r²SCAN gives a sheet of GeAsSe a CBM depth below vacuum of 3.67 eV.

GGA-PBEsol predicts that Ni substituting for Co in CoAl7 (P-1) (1 in 4) has a DOS within ~0.4 eV of EF of 0.442 states/eV per atom.